{"compound": "bixbyite indium(III) oxide", "system": "Zr incorporated on the In sublattice neighboring F in an interstitial position, charge +1, spin 1/2, on the In site with 6 O at a mean 2.19 Å, about C1 symmetry, nucleus: In with 6 O at 2.11 to 2.24 Å, 4.62 Å from the atom with the most spin", "method": "HSE06", "remark": "a lower, rearranged state exists; the isotropic part lacks core polarization", "Fermi contact hyperfine parameter a of ¹¹⁵In [MHz]": -27.0, "¹¹⁵In anisotropic HF coupling A_aniso (A∥ = A_iso + 2A_aniso) [MHz]": 1.29}